{"compound": "Se1 Y2", "space_group": "P-3m1, #164", "method": "r2SCAN+rVV10", "ρλ figure of merit along the worst transport axis [×10⁻¹⁶ Ω m²]": 65.8}
{"compound": "In1 Lu2", "space_group": "P6_3/mmc, #194", "method": "r²SCAN", "ρλ figure of merit along the worst transport axis [×10⁻¹⁶ Ω m²]": 21.5, "degree of spin polarization of the current [%]": 11}
{"compound": "Ge1 Sc1 Zn1", "space_group": "P6_3/mmc, #194", "method": "r²SCAN", "ρλ figure of merit along the worst transport axis [×10⁻¹⁶ Ω m²]": 68.5}
{"compound": "In6 Sr5", "space_group": "P-6m2, #187", "method": "r²SCAN", "ρλ figure of merit along the worst transport axis [×10⁻¹⁶ Ω m²]": 35.9}
{"compound": "Hf1 S1 Ti2", "space_group": "Cmcm, #63", "method": "r²SCAN", "ρλ figure of merit along the worst transport axis [×10⁻¹⁶ Ω m²]": 22.7}
{"compound": "B6 Ni3 Sc2", "space_group": "Cmmm, #65", "method": "r²SCAN", "ρλ figure of merit along the worst transport axis [×10⁻¹⁶ Ω m²]": 20.9}
{"compound": "Fe8 Sc3 Ta1", "space_group": "P3m1, #156", "method": "r²SCAN", "ρλ figure of merit along the worst transport axis [×10⁻¹⁶ Ω m²]": 35.2, "degree of spin polarization of the current [%]": 41}
{"compound": "Mn2 Pt8 Ta1", "space_group": "C2/m, #12", "method": "r²SCAN", "ρλ figure of merit along the worst transport axis [×10⁻¹⁶ Ω m²]": 36.0}
{"compound": "Mg2Zr2Ag", "space_group": "I4/mmm", "method": "r²SCAN", "ρλ figure of merit along the worst transport axis [×10⁻¹⁶ Ω m²]": 23.7}
{"compound": "Ce1 H5 Mn1", "space_group": "Cmcm, #63", "method": "r²SCAN", "ρλ figure of merit along the worst transport axis [×10⁻¹⁶ Ω m²]": 373, "degree of spin polarization of the current [%]": 100}
{"compound": "Al1 Cu2 La1 Zn1", "space_group": "I-4m2, #119", "method": "r²SCAN", "ρλ figure of merit along the worst transport axis [×10⁻¹⁶ Ω m²]": 14.7}
{"compound": "Sc1 Zr3", "space_group": "Pmmn, #59", "method": "r²SCAN", "ρλ figure of merit along the worst transport axis [×10⁻¹⁶ Ω m²]": 23.5}